First-principles data

LiNaFr2Se2 [#115]; DFT (r2SCAN); 50th-percentile optical transition energy 5.961 eV
Al5CoRu5Nb [#119], at 12 GPa; HSE12s; V/N 12.6 Å^3/atom
CrTi7 [#139]; r²SCAN+rVV10; N(E) within ~0.2 eV of EF 1.724 states/eV per atom
Ti2ZnO4 [#227], -1% biaxial strain in the (111) plane; SOGGA; N(E) within ~0.4 eV of EF 0.550 states/eV per atom
PrSeCl [#129]; LC-ωPBE; maximum local spin moment 1.889 μB
LiAg2SbSe4 [#121]; PET-OMAD-S+D3(BJ) (machine-learned potential); G_Hill 11.16 GPa; Hill Young's modulus EH 30.71 GPa; single-crystal elastic constant C11 46.01 GPa; single-crystal elastic constant C12 36.77 GPa; single-crystal elastic constant C13 37.83 GPa; single-crystal elastic constant C33 57.81 GPa
Ga5AlN5As [#156]; r²SCAN+rVV10; ρ_calc 5.622 g/cm3; avg. NN distance rNN 1.974 Å; lattice parameter a 3.283 Å; cell length c 16.48 Å; average distance from the Al site to its first coordination shell 1.869 Å
AuPd6Fe2 [#69], no spin; DFT (LDA); calculated band gap 0.00 eV